Calculated properties

According to transition-state theory on rev-vdW-DF2//r²SCAN+rVV10 (no better than guessing on published processes), the initial uptake of (cyclopentadienyl)trimethoxohafnium with no inhibitor on clean Cu(111) vs. amorphous Al2O3 with 7.2 OH/nm² (precursor partial pressure 10 Pa) (remark: this method missed its lab check on sticking probabilities; first steps on ideal surfaces, not a film's selectivity; one patch of a glass that a learned potential made; the slab has a lower form; this approach missed its lab check on selectivity) has a log10 of the relative uptake rate on Cu(111) versus Al2O3 at 150 °C of -7.6 and a log10 of the relative uptake rate on Cu(111) versus Al2O3 at 250 °C of -7.7.